Compound, Symmetry, Case, Method, Remark, Result
SiHBr3 adsorbed on Si-terminated Mo3Si(110), -, -, rev-vdW-DF2, "this method missed its lab check on binding energies; some starts fell apart, so it may be short-lived", harmonic free energy of adsorption at 10 Pa and 200 °C 0.68 eV; harmonic free energy of adsorption at 10 Pa and 300 °C 0.93 eV; harmonic free energy of adsorption at 10 Pa and 400 °C 1.18 eV
"adsorbed Ir monomer on compressively strained Ta(110) (3%, biaxial)", -, -, DFT (PBEsol), not checked against measurements, activation energy for adatom hopping along the easiest direction 0.735 eV
Re on Mo's site beside O on S's site in free-standing monolayer 2H-MoS2, -, -, rev-vdW-DF2, such values missed their lab check, charge-state transition level (0/+) referenced to the VBM 1.19 eV; charge-state transition level (0/+) under the CBM 0.54 eV; (+1/0) transition level referenced to vacuum -4.97 eV
Al/Ru-terminated RuAl(110) with one Ru atom 4.2 Å below the surface replaced by Ga, -, -, BEEF-vdW on rescaled rev-vdW-DF2 geometries, the same calculation in rev-vdW-DF2 missed its lab check on pure metals, "Ga-on-Ru defect formation energy E_f (chemical potentials: gas-phase GaH3 − 3/2 H2 for Ga, elemental solid for Ru) -0.72 eV"
"Ru(EtCp)2 adsorbed on hydroxylated monoclinic HfO2(-111), with 2.3 terminal OH and 2.3 bridging OH per nm²", -, "coverage 0.76 per nm², intact", RPBE-D3//r2SCAN+rVV10, not checked against measurements, "E_slab+ads − E_slab − E_ads,free -0.96 eV"
gas-phase reaction WF6 + cyclo[CH2SiH2CH2SiH2] → W(CH2SiH2CH2SiH2F)F5, -, second reactant: a molecular model of a carbosilane ring of two Si; surface modeled: a low-k organosilicate, ωB97M-V//ωB97X-D3(BJ), not checked against measurements, "Δ‡H at 298 K (singlet PES, referenced to separated reactants) 143.5 kJ mol⁻¹"
the gas-phase protolysis GaF3 + HCl → GaClF2 + HF, -, -, ωB97M-V//ωB97X-D3(BJ), -, molar reaction enthalpy Δ_rH at T = 298 K -33.1 kJ mol⁻¹; Gibbs free energy of reaction at 100 °C and 1 bar -35.6 kJ mol⁻¹; Gibbs free energy of reaction at 200 °C and 1 bar -36.3 kJ mol⁻¹; Gibbs free energy of reaction at 300 °C and 1 bar -37.1 kJ mol⁻¹; Gibbs free energy of reaction at 400 °C and 1 bar -37.8 kJ mol⁻¹
an O vacancy near the interface of amorphous Al2O3 on amorphous In3GaZn2O8, -, "2.3 Å into the amorphous In3GaZn2O8 from interface 1, at a site bonded to 2 Ga + 1 Zn", hybrid DFT (HSE06), one site in one model; this method missed its lab check, "one third of the trace of the 69Ga hyperfine tensor A, atom with the most spin, charge state +1 1742.1 MHz"
MgCl2(10-14), -, "reaction Mg(OCH3)* + Cl* + CH3OH(g) → Mg(OCH3)2* + HCl(g) at a top Mg atom (originally bonded to 5 Cl), 1.56 nm² cell", rev-vdW-DF2//r2SCAN+rVV10, not checked against measurements, energy change on ligand uptake 0.23 eV
oxidative addition (OA) saddle point of the gas-phase reaction Pt(CH3)2(CO)2 + NH3 → PtH(CH3)2(NH2)(CO)2, -, S = 0 pathway, ωB97X-D3(BJ), -, d(N–H) of the breaking bond 1.51 Å; Mayer bond order of the breaking N–H bond 0.30; r(Pt–N) for the bond being formed 2.16 Å; Pt–N Mayer bond order (forming bond) 0.61; r(Pt–H) for the bond being formed 1.63 Å; Pt–H Mayer bond order (forming bond) 0.55
gaseous MnH(CO)⁺, -, "sextet, cation of: carbonylhydridomanganese", ωB97X-D3(BJ), -, Hirshfeld charge of the manganese atom 0.80 e; Hirshfeld charge of the hydrogen atom -0.09 e; CO ligand charge (Hirshfeld) 0.29 e; unpaired spin population on manganese from Hirshfeld analysis 4.95; unpaired spin population on hydrogen from Hirshfeld analysis 0.00; Hirshfeld spin population on the carbonyl ligand 0.05
amorphous Ta2O5 with 4.7 OH per nm², -, "reaction O-H* + Ru(tmm)(CO)3 → O-Ru(CO)3(tmm·H)* (Ru(tmm)(CO)3 = tricarbonyl(trimethylenemethane)ruthenium) at a full inhibitor layer of acetylacetone (enol) (bound by Hacac + OH* → C5H7O2* + H2O; 3.1 per nm²), less one molecule per cell,, 1.27 nm² cell, gas at 10 Pa", transition-state theory on ωB97M-V//r2SCAN+rVV10, not checked against measurements; one patch of a glass that a learned potential made; the slab has a lower form; with estimated vibrations, "k_B T² d ln k/dT for the reaction from the adsorbed state at 250 °C 0.99 eV; log10 of the forward rate constant from the adsorbed state (s⁻¹) at 250 °C 2.6; log10(k_−1/s⁻¹) for the reverse step at 250 °C 3.7; log10 of the one-way (forward) rate per site in s⁻¹ at 250 °C, with no reverse reaction -3.4"
HCO on Al-terminated Al3Ti(110), -, -, rev-vdW-DF2, -, adsorbate net charge from Bader charge analysis -1.96 e; change in work function due to adsorption of one adsorbate per 1.4 nm² -0.04 eV; highest adsorbate normal-mode frequency (harmonic approximation) 2994 cm^-1
As2Se3, C2/m, "interstitial Zn, with the pure elements as reservoirs", rev-vdW-DF2 with HSE06 band edges, a lower state may be missing; not checked against measurements, formation energy ΔE_f with the Fermi level at the center of the bandgap -0.04 eV; stable charge state q at midgap E_F 0.00 e
clean W(110) surface, -, "reaction HfCl4 → HfCl3* + Cl* at a full inhibitor layer of butanethiol (bound by BuSH → C4H9* + S* + ½ H2; 2.7 per nm²), less one molecule per cell,, lateral cell area: 1.48 nm²", optB88-vdW//r2SCAN+rVV10, not checked against measurements, energy of the adsorbed products relative to the separated reactants -2.34 eV
wurtzite-type GaN with scandium substituted on 25% of the cation sites, -, "(0001) film, +3% biaxial strain, one Ga36Sc12N48 SQS", r2SCAN+rVV10, -, cell volume per cation 24.74 Å^3; c/a ratio 1.500; ⟨u⟩ 0.3964; mean biaxial stress (tension positive) 9.1 GPa
gaseous SnMe3(NCO)⁺, -, "doublet, cation of: (isocyanato)trimethyltin", ωB97X-D3(BJ), -, shortest centre–ligand Sn–C bond distance 2.093 Å; maximum centre-to-ligand Sn–C distance 2.476 Å; Sn–N distance 1.970 Å; θ_min(C–Sn–C) 98 °; maximum C-Sn-C angle 133 °; smallest C–Sn–N bond angle 94 °
surface reaction H2O* + Cl* ⟶ HCl* + OH* on the Co/Si-terminated CoSi2(110) slab, -, -, rev-vdW-DF2, not checked against measurements, reaction energy for separately adsorbed reactants and products 0.31 eV
CsCl-type MgRh, -, -, r2SCAN + Boltzmann transport with electron-phonon scattering, this method missed its lab check on Hall coefficients for a constant mean free path, ordinary low-field Hall coefficient R_H at 295 K (negative for electrons) 1.04 ×10⁻¹⁰ m³/C; lattice-scattering-limited Hall mobility at 295 K 25 cm2/V·s
a free-standing (101) film of 6 cation layers cut from tetragonal (P42/nmc) HfO2, -, "indexed on a 3.6 × 3.6 × 5.2 Å cell, bare, doped with 1 La for Hf and 1 F for O per 45 Å² cell, dopants in the middle layers", r2SCAN+rVV10, not checked against measurements; the doped film is only metastable, solution energy (taking up hexagonal La2O3 and HF and giving off monoclinic HfO2 and H2O) -0.645 eV per La; size of the change in the vacuum-level discontinuity caused by doping 0.29 eV
CH3CH(CH3)CH2CH(CH3)CH3* on Ru(0001), -, -, optB88-vdW//rev-vdW-DF2, the same calculation in rev-vdW-DF2 missed its lab check, chemisorption or physisorption energy (negative if bound) -0.89 eV; formation energy ΔE_f with respect to gaseous CH4 and H2 2.85 eV
"1,2,4-triazole adsorbed on bare Co(0001)", -, molecularly adsorbed at 1.19 per nm², r2SCAN+rVV10, -, "Q_Bader(adsorbate), net 0.02 e; work function change upon adsorption -0.69 eV; modulus of the adsorbate's Hirshfeld-projected spin magnetic moment 0.05 μB"
Hf-doped wurtzite Al0.67Sc0.33N with Hf on 12.5% of cation sites and charge-compensating vacancies on 4.17% of cation sites, -, "σ = 0, single SQS configuration, Al24Sc16Hf6N48", r2SCAN+rVV10, this method missed its lab check, high-frequency dielectric constant perpendicular to the c axis 5.36; electronic dielectric constant along [0001] 5.74
neutral In atom interacting with a neutral Ir atom in vacuum, -, "lowest-energy state found, with respect to the isolated atoms", scalar-relativistic PBE0, "not checked against measurements; lacks spin-orbit coupling, which matters here", interatomic potential energy U(r) at r = 1.1 Å 187.2 eV; interatomic potential energy U(r) at r = 1.2 Å 120.8 eV; interatomic potential energy U(r) at r = 1.3 Å 77.93 eV; interatomic potential energy U(r) at r = 1.4 Å 50.10 eV; interatomic potential energy U(r) at r = 1.5 Å 31.94 eV; interatomic potential energy U(r) at r = 1.6 Å 20.01 eV